Calculated properties

When $\mathrm{v_{Ag}}$ in argyrodite-type TaAg$_{7}$S$_{6}$ (space group Pc, #7) (site 2a at 0.62 0.21 0.8, in the growth that favours it most) is calculated with r2SCAN with HSE06 band edges, the formation energy (E$_{F}$ = E$_{g}$/2) is 0.24 eV.

We ran r2SCAN+rVV10 with HSE06 band edges on Se on Tl's site in Tl2HfSe3 (space group P21/m) (site 2e at 0.06 0.25 0.16, in the growth that favours it most) and found that its formation energy (E$_{F}$ = E$_{g}$/2) is 0.38 eV.

We ran r2SCAN with HSE06 band edges on $\mathrm{O_{i}}$ in BiAsO$_{4}$ (space group P2$_{1}$/c, #14) (in the growth that favours it most) (remark: further charges may be stable) and found that its formation energy (E$_{F}$ = E$_{g}$/2) is 2.12 eV.

We ran r2SCAN with HSE06 band edges on Mg vacancy in pyrite-type MgSe2 (space group Pa-3) (in the growth that favours it most) and found that its formation energy (E$_{F}$ = E$_{g}$/2) is 0.91 eV.

We ran r2SCAN+rVV10 with HSE06 band edges on $\mathrm{v_{Br}}$ in Nb$_{4}$CsBr$_{11}$ (space group Pmma, #51) (site 2f at 0.25 0.5 0.58, in the growth that favours it most) (remark: further charges may be stable) and found that its formation energy (E$_{F}$ = E$_{g}$/2) is 1.62 eV.

When $\mathrm{Mg_{Cu}}$ in ZnCu$_{2}$GeTe$_{3}$S (space group Cm, #8) (in the growth that favours it most) is calculated with r2SCAN+rVV10 with HSE06 band edges, the formation energy (E$_{F}$ = E$_{g}$/2) is 0.93 eV.

When P vacancy in In7GaP8 (space group F-43m) (site 16e at 0.88 0.88 0.88, in the growth that favours it most) is calculated with r2SCAN+rVV10 with HSE06 band edges, the formation energy (E$_{F}$ = E$_{g}$/2) is 1.73 eV.

When $\mathrm{F_{Se}}$ in Ba$_{6}$Te$_{3}$SeS$_{2}$ (space group C2/m, #12) (in the growth that favours it most) is calculated with r2SCAN+rVV10 with HSE06 band edges, the formation energy (E$_{F}$ = E$_{g}$/2) is -0.13 eV.